DFT results

PBE+D3(BJ) predicts that BiSbTe$_3$ (R3m, #160) has a softest optical mode frequency at q = 0 (negative if unstable) of 46.54 cm-1.
DFT (PBE) gives Hf3Nb3Al2C4 (P-3m1) a D(E) averaged from about 0.4 eV below to about 0.4 eV above E$_F$ of 0.317 states/eV per atom.
DFT (PBE) predicts that intermetallic ZnMn$_5$Ir$_2$ (Amm2, #38) (remark: doubtful) has a V/N of 12.8 Å³/atom.
PET-OMAD-S (machine-learned potential) predicts that B$_3$NP$_2$ (P3m1, #156) has a V/N of 9.7 Å³/atom.
DFT-LDA gives magnesium zinc fluoride (MgZnF$_4$) (Cmmm, #65) (uniaxial [010] strain of +0.8%) an energy difference ΔE with respect to the unstrained lattice of 0.316 meV atom⁻¹ and a σ (uniaxial, tension positive) of 1.478 GPa.
GLLB-SC predicts that a sheet of Re$_2$Se$_3$S (isotropic in-plane strain of +1.5%) has a m$_h$* (harmonic average over directions) of 0.938 m0.
DFT (PBE) predicts that TiTe (titanium(II) telluride) (Fm$\bar{3}$m, #225) (remark: not the ground state; doubtful) has a Fermi velocity averaged over the Fermi surface of 2.543 10⁵ m/s.
DFT (PBEsol) gives Rh4CuCoO8 (F-43m) a cell length a of 8.448 Å, a mass density of 7.295 g/cm^3, an average distance from each atom to its closest neighbor of 1.983 Å, a minimum first-shell coordination distance d$_{min}$ of Co of 1.940 Å and a longest Co–neighbour distance in the first coordination sphere of 1.940 Å.